Calculated properties

Within r2SCAN+rVV10, Re3Se4Te2 in No. 164 is found to have a lowest q = 0 optical phonon frequency ν_opt (minus sign if imaginary) of 17.93 cm⁻¹.
MoSTe in Cm was studied in PET-OMat-S+D3(BJ) (machine-learned potential), where its lowest q = 0 optical phonon frequency ν_opt (minus sign if imaginary) equals 82.54 cm⁻¹.
Cu2Ga2SeTe3 in No. 5 (-3.6% biaxial strain in the (001) plane) was studied in PET-OMat-S (machine-learned potential), where its lowest q = 0 optical phonon frequency ν_opt (minus sign if imaginary) equals 49.15 cm⁻¹.
La4In3Ga in No. 166 was studied in HSE06 hybrid DFT, where its lowest q = 0 optical phonon frequency ν_opt (minus sign if imaginary) equals 53.32 cm⁻¹.
Within r2SCAN meta-GGA, CdHg5S4Te2 in P3m1 (+3% uniaxial strain along [11-20]) is found to have a lowest q = 0 optical phonon frequency ν_opt (minus sign if imaginary) of 13.50 cm⁻¹.
Within DFT (PBEsol), Ba2BiTaO6 in C2/m is found to have a lowest q = 0 optical phonon frequency ν_opt (minus sign if imaginary) of 63.39 cm⁻¹.
NH4At in No. 44 (-1% biaxial strain in the (001) plane) was studied in r2SCAN meta-GGA, where its lowest q = 0 optical phonon frequency ν_opt (minus sign if imaginary) equals -114.7 cm⁻¹, its ε_∞ (isotropic average) equals 3.103 and its n_∞ (orientational average) equals 1.762.
NbNi4 in No. 87 (on the lattice of NbPt4) was studied in DFT (PBEsol), where its lowest q = 0 optical phonon frequency ν_opt (minus sign if imaginary) equals -41.19 cm⁻¹.
Within DFT (PBEsol), MgRh2B2 in No. 139 is found to have a lowest q = 0 optical phonon frequency ν_opt (minus sign if imaginary) of 166.1 cm⁻¹, a 300 K lattice-scattering resistivity in the basal plane of 12.36 μΩ·cm, a phonon-induced electrical resistivity in the c direction at 300 K of 22.75 μΩ·cm, an EPC constant λ of 0.198 and an electron MFP at 300 K of 20.51 nm.
W5Pt in Cmmm was studied in DFT (PBEsol), where its lowest q = 0 optical phonon frequency ν_opt (minus sign if imaginary) equals 44.65 cm⁻¹.
YPd2Al in No. 194 (+2.25% shear strain between [11-20] and [1-100]) was studied in PET-OMAD-S (machine-learned potential), where its lowest q = 0 optical phonon frequency ν_opt (minus sign if imaginary) equals 77.43 cm⁻¹.
Within DFT-LDA, TiAs in P-6m2 (-1% biaxial strain in the (0001) plane) is found to have a lowest q = 0 optical phonon frequency ν_opt (minus sign if imaginary) of 264.3 cm⁻¹.
Within r2SCAN meta-GGA, Mg2SnPbS2Se2 in No. 8 (+2% uniaxial strain along [001], other dimensions held) is found to have a lowest q = 0 optical phonon frequency ν_opt (minus sign if imaginary) of 33.11 cm⁻¹, an ε_∞ (isotropic average) of 8.804 and a n_∞ (orientational average) of 2.967.
AuAg2Zn in No. 123 (on the lattice of AuCu2Zn) was studied in r2SCAN meta-GGA, where its lowest q = 0 optical phonon frequency ν_opt (minus sign if imaginary) equals 131.2 cm⁻¹.
Within PET-MAD-S 1.6 (machine-learned potential), ScHf2N3 in No. 71 is found to have a lowest q = 0 optical phonon frequency ν_opt (minus sign if imaginary) of 125.4 cm⁻¹.
V2Se3Te in No. 187 (on the lattice of Mo2Se3Te) was studied in r2SCAN+D3(BJ), where its lowest q = 0 optical phonon frequency ν_opt (minus sign if imaginary) equals 14.32 cm⁻¹.
MgCdSe2 in No. 160 was studied in DFT (PBEsol), where its lowest q = 0 optical phonon frequency ν_opt (minus sign if imaginary) equals 41.74 cm⁻¹, its mean phonon thermal conductivity κ_ph at a temperature of 300 K equals 6.893 W/mK, its lattice thermal conductivity perpendicular to the c axis at 300 K equals 7.441 W/mK and its average lattice thermal conductivity of the isotopically pure crystal at 300 K equals 7.094 W/mK.
Mg5ZnO6 in No. 115 was studied in DFT (PBEsol), where its lowest q = 0 optical phonon frequency ν_opt (minus sign if imaginary) equals 132.5 cm⁻¹, its mean phonon thermal conductivity κ_ph at a temperature of 300 K equals 25.62 W/mK, its lattice thermal conductivity perpendicular to the c axis at 300 K equals 24.34 W/mK, its c-axis phonon thermal conductivity κ_ph at T = 300 K equals 28.17 W/mK and its average lattice thermal conductivity of the isotopically pure crystal at 300 K equals 26.89 W/mK.
Within r2SCAN meta-GGA, CoPt2Ni in No. 123 is found to have a lowest q = 0 optical phonon frequency ν_opt (minus sign if imaginary) of 104.5 cm⁻¹.
Within DFT (PBEsol), Ca2ZnO3 in No. 164 is found to have a lowest q = 0 optical phonon frequency ν_opt (minus sign if imaginary) of 87.88 cm⁻¹, an ε_∞ (isotropic average) of 4.322 and a n_∞ (orientational average) of 2.079.
Within vdW-DF-cx, vanadium dioxide(R) is found to have a lowest q = 0 optical phonon frequency ν_opt (minus sign if imaginary) of -188.1 cm⁻¹.
α-cristobalite silicon dioxide (+1% biaxial strain in the (100) plane) was studied in DFT (PBEsol), where its lowest q = 0 optical phonon frequency ν_opt (minus sign if imaginary) equals 34.72 cm⁻¹.
Within r2SCAN meta-GGA, CaMg3SnN4 in No. 8 is found to have a lowest q = 0 optical phonon frequency ν_opt (minus sign if imaginary) of 61.21 cm⁻¹, an ε_∞ (isotropic average) of 5.659 and a n_∞ (orientational average) of 2.379.
LaAgCdSb2 in No. 156 (+1.5% shear strain between [11-20] and [1-100]) was studied in HSE06 hybrid DFT, where its lowest q = 0 optical phonon frequency ν_opt (minus sign if imaginary) equals 45.20 cm⁻¹.
Within DFT (PBEsol), VMnAl2 in No. 216 (-2% uniaxial strain along [110]) is found to have a lowest q = 0 optical phonon frequency ν_opt (minus sign if imaginary) of 207.1 cm⁻¹.
Within DFT (PBEsol), SnGe7C2 in No. 119 (+1% biaxial strain in the (100) plane) is found to have a lowest q = 0 optical phonon frequency ν_opt (minus sign if imaginary) of 32.06 cm⁻¹.
Ba3CaFe2Se9 in No. 156 was studied in DFT (PBEsol) (remark: not the ground state), where its lowest q = 0 optical phonon frequency ν_opt (minus sign if imaginary) equals -76.17 cm⁻¹.
BaCaIr2Ge6 in No. 38 (at 6 GPa) was studied in r2SCAN meta-GGA, where its lowest q = 0 optical phonon frequency ν_opt (minus sign if imaginary) equals 81.86 cm⁻¹.
Within r2SCAN meta-GGA, SrCuBi in No. 187 is found to have a lowest q = 0 optical phonon frequency ν_opt (minus sign if imaginary) of 66.72 cm⁻¹.
Cd3SnSe4 in No. 121 (+1% uniaxial strain along [100]) was studied in DFT (PBEsol), where its lowest q = 0 optical phonon frequency ν_opt (minus sign if imaginary) equals 32.32 cm⁻¹.
Within PET-OMat-S (machine-learned potential), CrB2 in R-3m is found to have a lowest q = 0 optical phonon frequency ν_opt (minus sign if imaginary) of 259.5 cm⁻¹.
Within r2SCAN meta-GGA, La2TlTe in No. 63 is found to have a lowest q = 0 optical phonon frequency ν_opt (minus sign if imaginary) of 33.23 cm⁻¹.